Computed values

Crystal, Symmetry, Case, Functional, Remark, Result
Cd2ZnS3, P63mc, -, HSE, -, calculated smallest direct gap 2.391 eV
NiAs-type titanium monoselenide, P63/mmc, "Fe(Ti), 1 out of 18", PET-OMat-S (machine-learned potential), -, substitution energy 1.97 eV
ZrNb4Mn5, P4/mmm, "(101) surface, 11.9 Å film", GGA-PBEsol, -, surface energy 2.93 J/m²
Nb2Rh3Zn, P4/mmm, -, GGA-PBEsol, -, lowest optical phonon at the zone centre (negative if imaginary) 94.14 cm⁻¹
Mo1 Pd2(100) slab, Cmcm, 8.2-Å-thick slab, MACE-MPA-0 (machine-learned potential), -, surface energy 1.89 J/m²
Zr2RhPt3Si4, P-4m2, "neutral Rh vacancy, 40-atom cell, from the pure elements", GGA-PBEsol, -, formation energy 2.42 eV
Cl2 I4 Rb2 Zr1(001) slab, C2/m, 6.4-Å-thick slab, r2SCAN+rVV10, -, ionization energy 6.13 eV
Hf3 Te2, I4/mmm, -, HSE12s, -, density of states within about 0.4 eV of the Fermi level 0.426 states/eV per atom
Cs1 H1 Se1, P-1, "Vac(Cs)^0, 36-atom supercell, referenced to the pure elements", HSE, doubtful: it includes the strain energy of another functional's geometry, formation energy 3.99 eV
Cu4 Sc1 Y5(110) slab, P4/mmm, 9.7-Å-thick slab, HISS, doubtful: it includes the strain energy of another functional's geometry, surface energy 1.09 J/m²
C14N2H6SeS, P1, -, r2SCAN+rVV10, doubtful: it includes the strain energy of another functional's geometry, formation energy 0.05 eV per atom
Br2 Li1 Rb1(001) slab, Immm, 7.7-Å-thick slab, HSE, -, electron affinity 2.00 eV
Cs2CoS2F, P-3m1, -, r²SCAN, doubtful, hole mass (harmonic mean over directions) 2.558 m_e
Ba1 Nb7 O9, P4/mmm, -, PBEsol+DMFT, -, largest lasting moment of a d shell in the paramagnet 0.129 μB; largest instantaneous moment of a d shell 1.580 μB
Bi2 Ge1 Te4, R-3m, "Nb(Bi), 1 out of 8", MACE-MPA-0 (machine-learned potential), doubtful: it includes the strain energy of another functional's geometry, substitution energy 0.53 eV
K2FeC4O4, Fddd, "neutral K vacancy, 44-atom cell", GGA-PBEsol, -, net spin moment of the cell 1 μB; largest spin moment on one atom 0.232 μB